1. CF2O(ads) → CF2(ads) + O(ads) on the Cu(111) surface: RPBE//rev-vdW-DF2 activation barrier from the adsorbed reactant 2.10 eV, energy of the transition state relative to the gas-phase reactant 2.20 eV
2. beta-gallium(III) oxide (C2/m, #12), N at an interstitial site, μ_tot(q = +2) = 1 μB, μ_tot(q = +1) = 2 μB, q = +2 in a metastable atomic configuration: DD-r²SCAN (remark: the host also self-traps holes; such barriers missed their lab check, and real ones can be far lower) Marcus capture barrier (hole capture at charge +1) 0.00 eV
3. silicon (Fd-3m, #227), Ti substituting for Si at the interstitial-type Frank partial, Burgers vector 1/3⟨111⟩, line along ⟨110⟩, fault plane (111), core structure: 5/7 ring, with every atom fourfold, one defect per 15.4 Å of line: r2SCAN distance from Ti to its nearest atom (in the bulk, charge 0) 2.5 Å, Löwdin charge of Ti (in the bulk, charge 0) 0.92 e, relaxation volume (in the bulk, charge 0) 9.2 Å³
4. amorphous oxide with a metal composition of In:Ga:Zn = 5:1:6, O atom (bonded to 2 In and 2 Zn; 2.99 Å from the defect) at an O vacancy holding one H (charge +1; as H on metal; the missing O was bonded to 1 In, 1 Ga and 1 Zn; nearest metals Ga at 1.8 Å, In at 2.0 Å, Zn at 2.8 Å, In at 3.4 Å and Zn at 3.7 Å): HSE06 on r²SCAN geometries (remark: such values missed their lab check; a learned potential made the glass) quadrupole coupling C_Q of ¹⁷O -2.98 MHz
5. amorphous Si3N4 with 4.3 NH2 and 4.3 NH per nm², reaction N-H* + HfI4 → N-HfI3* + HI at a full inhibitor layer of acetylacetone (enol) (bound by Hacac + NH2* → C5H7O2* + NH3; 3.4 per nm²), less one molecule per cell,, 1.16 nm² cell: ωB97M-V//r²SCAN+rVV10 (remark: not checked against measurements; its edge-sharing tetrahedra may be unusually reactive; one patch of a glass that a learned potential made; the slab has a lower form) reaction energy (from the separated reactants to the separated products) -0.24 eV
6. polar Pca2₁ phase of ZrO2 with 3.12 cat.% Ge, 0 GPa, Zr31GeO64 quasirandom supercell, single configuration: HSE06 mean static permittivity (at fixed strain) 25.4, static permittivity along the long axis a (at fixed strain) 20.8, static permittivity along b (at fixed strain) 27.8, static permittivity along the polar axis c (at fixed strain) 27.6
7. the aqueous cleavage of the Si-C bond of Si(NH2)3-CH2SiH3 (a cluster model of SiCN) by acid hydrolysis with H3O⁺, 3 further explicit waters, etchant at 1 mol/L, associative path: ωB97M-V/SMD//B3LYP-D4 (remark: this method missed its lab check; the change with temperature is unreliable; probably overstates the barrier, as another protonated group would leave first) Gibbs energy barrier at 80 °C (largest rise from the reactants or any minimum reached first) 143.1 kJ/mol, log10 of the Eyring rate per bond in s⁻¹ (80 °C, 1 mol/L of etchant) -8.3, Gibbs energy barrier at 160 °C (largest rise from the reactants or any minimum reached first) 144.1 kJ/mol, log10 of the Eyring rate per bond in s⁻¹ (160 °C, 1 mol/L of etchant) -4.4
8. cassiterite (stannic oxide), missing O atom adjacent to Ga on the Sn site, q = +1: r2SCAN (remark: such values missed their lab check) initial-state O 1s binding-energy shift from the perfect crystal (mean over 4 atoms 2.1 Å from the defect's centre) 0.12 eV, initial-state O 1s binding-energy shift from the perfect crystal (one atom 3.0 Å from the defect's centre) 0.10 eV, initial-state O 1s binding-energy shift from the perfect crystal (one atom 3.4 Å from the defect's centre) 0.47 eV, initial-state O 1s binding-energy shift from the perfect crystal (mean over 2 atoms 3.5 Å from the defect's centre) 0.63 eV, initial-state O 1s binding-energy shift from the perfect crystal (mean over 2 atoms 3.6 Å from the defect's centre) 0.61 eV, initial-state O 1s binding-energy shift from the perfect crystal (one atom 3.7 Å from the defect's centre) 1.16 eV